Calculations on CsRbHg$_{2}$Cd$_{4}$Te$_{7}$ (space group Cmm2) with r2SCAN yield a bulk modulus B$_{0}$ of 25 GPa.
Calculations on LaAsO (space group Cmcm) with PBEsol yield a cell volume per atom of 19.5 Å³/atom.
With r2SCAN+rVV10, we obtain for Sn$_{2}$SbO$_{6}$ (space group P4$_{2}$/mnm) a magnetic moment per atom of 0.00 μB/atom.
Calculations on kyanite (Al$_{2}$SiO$_{5}$) (space group P$\bar{1}$) with r2SCAN yield a formation energy of -3.21 eV per atom. As measured, it has a formation enthalpy of -617.4 kcal/mol (kyanite).